DFT results

[HSE06] wurtzite gallium nitride (space group P6₃mc, #186), defect pair of a lithium-for-gallium substitution and a manganese-for-gallium substitution, charge 0, spin 1, about Cs symmetry, nucleus: Mn with 4 N at 1.71 to 1.84 Å, part of the defect and with the most spin (remark: not checked against measurements; the sign means little, as η is near 1): quadrupole coupling eQVzz/h of ⁵⁵Mn = 18.0 MHz, field-gradient asymmetry η = 0.90